Within r2SCAN, the (110) surface of ZrTiNbN3 (I4mm) (4.4 Å film) is found to have an average nearest-neighbor distance ⟨d_NN⟩ of 2.114 Å, a separation of the film's two opposite outermost atomic planes of 2.545 Å and a shortest interatomic distance d_min of 2.071 Å.
Measurements on bulk Cu3Pt (disordered fcc (A1), Fm-3m) find a band gap of 0 eV (metallic, no gap). Within BLYP, Cu₃Pt (0001) (P6₃/mmc) (film 6.3 angstroms in thickness) is found to have a calculated band gap of 0.00 eV.